First-principles data

At the PBE0@PBE level, 3C-SiC (F-43m) (at 5 GPa) shows a theoretical Eg of 2.89 eV. When SiC (3C, F-43m) at ambient pressure is measured, the band gap is 2.36 eV (300 K). According to DFT-LDA, LaPt2Si (R-3m) (in the LaNi2Si lattice) has a theoretical Eg of 0.00 eV.